According to r²SCAN, AgGa$_{3}$(BO$_{3}$)$_{4}$ [#155] has a magnetic moment on the silver atom of 0.52 μ_B.

At the HSE level, K$_{2}$Pt(CN)$_{4}$I$_{2}$ [#14] shows a calculated min. direct gap of 2.30 eV, a calculated band gap in the presence of spin-orbit coupling of 2.22 eV and a calculated direct band gap with SOC of 2.22 eV.

At the r²SCAN level, the Ca-Ni-Sn compound CaNi$_{4}$Sn [#216] shows an average volume per atom of 14.2 Å³/atom.

At the r²SCAN level, HoFeSi (holmium iron silicide) [#129] shows a Ho 5d partial density of states at the Fermi level per eV per Ho atom of 0.48, a Fe 3d partial density of states at the Fermi level per eV per Fe atom of 0.32 and a Si 3p partial density of states at the Fermi level per eV per Si atom of 0.13.

According to r2SCAN+rVV10, AgTeBr$_{4}$ [#66] has an E$_{F}$-referenced center of mass of the occupied Br 4p partial DOS of -3.03 eV.

According to r²SCAN, the Ta-Ru-Pt-Cu compound TaRuPtCu [#216] has a g(E$_{F}$) of 0.13 per eV per atom.

According to r2SCAN shifted to the HSE06 gap, AuScO$_{3}$ (gold scandium oxide) [#65] has a calculated excess of the optical onset over the energy gap of 0.24 eV, a threshold energy for direct absorption of 10 per micrometer of 2.51 eV, an α$_{dir}$(589 nm) of 0.00 per μm and a photovoltaic efficiency limit of a 0.5 μm film from direct optical transitions of 12.0 %.

According to r2SCAN+U shifted to the HSE06 gap, La2ZnNiO6 [C2/m] has a long-wavelength index of refraction of 2.64, an ion-clamped dielectric constant of 6.99, a RI at 589 nm of 3.00, an optical anisotropy Δn in the long-wavelength limit of 0.059, a birefringence value (Δn) at λ = 589 nm of 0.088 and a threshold energy for direct absorption of 1 per micrometer of 2.74 eV.